- orthorhombic Co1 Fe4 Ni1 Pt2 in Pmmm, no. 47, 2 + 2 superlattice: DFT (PBEsol) avg. distance from Ni to its 12 NNs 2.552 Å